Formula, Case, Method, Remark, Result
amorphous TiSi2O6, "one H2O molecule, at one cell's lowest site, centred 2.32 Å from the nearest atom of the undisturbed glass, closest contact H to O 1.58 Å, at rest", r2SCAN+rVV10, a learned potential made the glass, Bader charge q_mol of the molecule 0.03 e; largest bond distance within the molecule 0.987 Å; largest atomic displacement u_max (glass atoms only) 0.18 Å; glass deformation energy E_def 0.45 eV
amorphous As2Se3, "one CO2 molecule, at one cell's bottleneck, centred 1.16 Å from the nearest atom of the undisturbed glass, closest contact O to As 2.84 Å, at the transition state", r2SCAN+rVV10, a learned potential made the glass, Bader charge q_mol of the molecule -0.10 e; largest bond distance within the molecule 1.171 Å; largest atomic displacement u_max (glass atoms only) 2.38 Å; glass deformation energy E_def 0.93 eV
a-CaMgSi2O6, "one H2 molecule, at one cell's bottleneck, in a ring of 1 Mg, 4 Si and 5 O atoms, centred 1.88 Å from the nearest atom of the undisturbed glass, closest contact H to Mg 1.98 Å, at the transition state", r2SCAN+rVV10, a learned potential made the glass; bonds of the glass change; a lower path may be missing, Bader charge q_mol of the molecule -0.03 e; internuclear distance of the molecule's bond 0.744 Å; largest atomic displacement u_max (glass atoms only) 0.72 Å; glass deformation energy E_def 0.29 eV
amorphous SiBCN with 8% H (modelled as Si28B24N54C8H10), "one NO molecule, at one cell's bottleneck, in a ring of 8 Si, 3 B and 11 N atoms, centred 1.95 Å from the nearest atom of the undisturbed glass, closest contact O to H 2.00 Å, at the transition state", r2SCAN+rVV10, "the glass is a bond-switching model; the search can miss sites where the gas takes an electron or reacts; for the intact gas, which may also react with the glass", Bader charge q_mol of the molecule -0.13 e; proportion of the isolated molecule's spin that remains localised on it 0.94; internuclear distance of the molecule's bond 1.172 Å; largest atomic displacement u_max (glass atoms only) 0.16 Å; glass deformation energy E_def 0.19 eV
a-GeS2, "one HF molecule, lowest-energy interstitial site of one cell, centre 2.86 Å from the nearest pristine host atom, shortest contact with the host H···S 2.09 Å, static configuration", r2SCAN+rVV10, a learned potential made the glass, Bader charge q_mol of the molecule -0.09 e; internuclear distance of the molecule's bond 0.959 Å; largest atomic displacement u_max (glass atoms only) 0.19 Å; glass deformation energy E_def 0.04 eV